According to DD-r2SCANH with spin-orbit coupling, RbNaGeF$_6$ in F-43m has an excess of the least direct gap over the band gap by DD-r2SCANH of 0.00 eV.
At the GGA-PBE level, KBe2F5 in P321 shows a volume of 14.5 Å³/atom.
At the GGA-PBE level, TlSmS2 in R-3m shows a volume of 27.7 Å³/atom.
At the r²SCAN level, La$_2$CuGaO$_6$ in R-3 shows a largest atomic moment of 0.99 μB, a magnetisation of 0.00 T and a lead of parallel spins over the best other order of -47 meV per magnetic atom.
According to r²SCAN, EuTa$_2$B$_6$ in Immm has a bulk modulus of 213 GPa.
According to r²SCAN, CsGaCl$_4$ in I-4 has an electronic permittivity by r2SCAN of 2.72.
According to r²SCAN, Nb$_2$P$_5$ in C2/m has a volume of 16.1 Å³/atom.
According to HSE, Pb$_2$MgF$_6$ in Imm2 has an energy of formation of -2.81 eV/atom.